| Compound | Space group | Case | Functional | Result |
|---|---|---|---|---|
| B3As2Sb | Imm2 | -1.5% uniaxial strain along [010] | TM | energy relative to the unstrained cell 2.948 meV/atom; uniaxial stress, positive in tension -4.258 GPa |
| Na2BaSrSb2 | P-4m2, No. 115 | - | GGA-PBEsol | theoretical band gap 1.2 eV |